Simulation summary

crystal & symmetry & system & method & remark & result \\
\hline
ZrTiSiGe & Pm & (010) face, 16.6 Å film & DFT-LDA & - & density of states within about 0.2 eV of the Fermi level 0.508 states/eV per atom \\
Mn$_3$Ge & Pm-3m & (311) face, 4.3 Å film & DFT (PBEsol) & doubtful & density of states within about 0.2 eV of the Fermi level 0.800 states/eV per atom; spin polarisation near the Fermi level 11.87 %; largest spin moment on one atom 3.057 μB \\
Ta$_4$Co$_5$ & I4/mmm & (100) face, 12.0 Å film & DFT (PBEsol) & - & density of states within about 0.2 eV of the Fermi level 0.976 states/eV per atom \\
HgSnBi2 & - & (11-20) film, about 9 Å thick ({110} on the underlying cubic axes), with Zn for the outermost Hg & HSE06 hybrid DFT & doubtful & density of states within about 0.2 eV of the Fermi level 0.450 states/eV per atom \\
AgCuZn$_2$ & I-4m2 & (100) face, 7.4 Å film & DFT-LDA & - & density of states within about 0.2 eV of the Fermi level 0.291 states/eV per atom \\
B11 TiAu & P4/nmm & (100) surface, 8.3 Å film & MS-B86bl & - & density of states within about 0.2 eV of the Fermi level 0.982 states/eV per atom \\
TiVCrMn & P4mm & (110) surface, 8.2 Å film & HSE12s & doubtful: a missing or small moment may come from starting with too little spin, or none & density of states within about 0.2 eV of the Fermi level 0.793 states/eV per atom \\
Ti$_2$CoPd & P4/mmm & (110) face, 5.9 Å film & DFT (PBEsol) & - & density of states within about 0.2 eV of the Fermi level 1.175 states/eV per atom; largest spin moment on one atom 0.000 μB \\
YbGa & Pm-3m & (110) face, 5.0 Å film & DFT (PBEsol) & doubtful: two programs disagree under PBEsol & density of states within about 0.2 eV of the Fermi level 0.838 states/eV per atom \\
Ti5Te & Cmmm & (100) surface, 4.0 Å film & MVS & - & density of states within about 0.2 eV of the Fermi level 1.153 states/eV per atom \\
IrPt$_4$Pd$_3$ & I4/mmm & (100) face, 9.7 Å film & r2SCAN meta-GGA & doubtful & density of states within about 0.2 eV of the Fermi level 1.601 states/eV per atom \\
HfTaCN & P3m1 & - & r2SCAN+D3(BJ) & - & density of states within about 0.2 eV of the Fermi level 0.183 states/eV per atom; mean Fermi velocity 4.971 10⁵ m/s \\
ScPdIn$_2$ & - & slab model of the (001) surface, about 11 Å thick (on the ordered crystal's own axes) & r2SCAN meta-GGA & - & density of states within about 0.2 eV of the Fermi level 0.564 states/eV per atom \\
ZrTiPt$_2$Si$_2$ & Pmc2$_1$ & (010) face, 22.3 Å film & rev-vdW-DF2 & - & density of states within about 0.2 eV of the Fermi level 0.467 states/eV per atom \\
manganese monogermanide (MnGe) & P6/mmm & (10-11) face, 10.8 Å film & r2SCAN meta-GGA & - & density of states within about 0.2 eV of the Fermi level 0.465 states/eV per atom; spin polarisation near the Fermi level -3.11 %; largest spin moment on one atom 3.712 μB \\
Bi$_3$S$_4$ & R-3m & - & r2SCAN+D3(BJ) & - & density of states within about 0.2 eV of the Fermi level 0.333 states/eV per atom \\